DFT results

formula	symmetry	functional	absorption cross section per particle volume (C_abs/V) for a small sphere immersed in water, 400 to 700 nm [μm²/μm³]	absorption cross section per particle volume (C_abs/V) for a small sphere immersed in water, 700 to 1350 nm [μm²/μm³]
Co1 Pd2 Pt1	P4/mmm	DFT (r2SCAN)	13	2.8
C1 F3 La6 N2	C2/m	DFT (r2SCAN)	33	11
PdAgAuBi	F-43m	DFT (r2SCAN)	13	4.1
Ag15 Ba2 Pd2	R-3m	DFT (r2SCAN)	33	4.0
Cu1 Mn1 Ni2	I-4m2	DFT (r2SCAN)	13	3.3
Ag1 Cu2 Se2	P-3m1	r²SCAN+rVV10	6.9	20
La1 Rh1 S1	P-6m2	DFT (r2SCAN)	13	2.2
Ca1 Ni2 Si1	Pmmn	DFT (r2SCAN)	23	4.5
tetragonal Heusler Rh2CoSb	-	DFT (r2SCAN)	12	4.9
ZrRuGa	P-62m	DFT (r2SCAN)	9.8	5.7
AuSc6Se5	C2/m	DFT (r2SCAN)	33	7.2
CaMnFeP2	I-4m2	DFT (r2SCAN)	16	5.3
Nb6 Ta5 W1	Immm	DFT (r2SCAN)	14	5.0
Ca2 Pd1	P-62m	DFT (r2SCAN)	38	5.8
ordered AgTe0.5Se0.5	Cm	r²SCAN+rVV10	8.6	4.9
Al1 Sr1 Zn11	C2/m	DFT (r2SCAN)	7.5	2.5
Au1 La3 Mg3 Tl2	P-62m	DFT (r2SCAN)	21	5.6
Sc3GaCN	P-3m1	DFT (r2SCAN)	24	7.0
Cr1 Rh8	I4/mmm	DFT (r2SCAN)	7.2	1.8
Co1 Zr2	I4/mcm	DFT (r2SCAN)	14	3.8
Nb1 Rh2 Sn1	I4/mmm	DFT (r2SCAN)	8.4	4.8
Ca1 La1 Pt10	Pmmm	DFT (r2SCAN)	15	4.0
B2 MgAu	Pm-3m	DFT (r2SCAN)	6.8	2.3
Ga1 Zr5	P4/mmm	DFT (r2SCAN)	15	4.6
Cd3 Er1	Cmcm	DFT (r2SCAN)	19	5.1
Mg2TiIr3	Cmmm	DFT (r2SCAN)	12	6.1
C1 Mg23 Nd6	Fm-3m	DFT (r2SCAN)	13	4.0
In1 Nb6 Te8	P-6	DFT (r2SCAN)	9.4	3.0
Au1 In1 Sc1 Zr1	P4mm	DFT (r2SCAN)	17	6.9
La1 Se3 Ta1	C2/m	DFT (r2SCAN)	6.5	3.9
Ni2 Sc4 Zn5	P2/m	DFT (r2SCAN)	21	4.9
Cr2 V3	I4/mmm	DFT (r2SCAN)	8.4	4.9